First-principles data

Q: What does MACE-MPA-0 (machine-learned potential) give for La2BaO2 [No. 139] (cell parameters taken from BaY2O2) (remark: without LO-TO splitting)?
A: The maximum zone-center phonon frequency (no LO-TO splitting) is 390 cm⁻¹.

Task: estimate the rVV10 result for Ca3Na3AsSb2 [No. 189] (remark: without LO-TO splitting).
Answer: maximum zone-center phonon frequency (no LO-TO splitting) 222 cm⁻¹